Simulation summary

Calculations on adsorbed SOCl$_2$ on bare Mo(110) (coverage 0.89 per nm², reacted: split into S (on Mo), O (on Mo) and 2 × Cl (on Mo), 1 S-O and 2 S-Cl bonds opened) with rev-vdW-DF2 yield a closest bonding distance of adsorbate S to surface Mo of 2.40 Å.